First-principles data

GaS₂SbTe (#9), (010) slab, 18.6 Å slab; DFT (PBEsol); E_vac − E_CBM 4.37 eV